Simulation summary

Formula	Symmetry	System	Functional	E_strained − E_unstrained [meV per atom]	Average in-plane stress (σxx + σyy)/2 (tensile > 0) [GPa]
beryllium oxide (BeO)	I4/m, no. 87	+1.5% biaxial strain in the (001) plane	Tersoff (force field)	4.709	5.081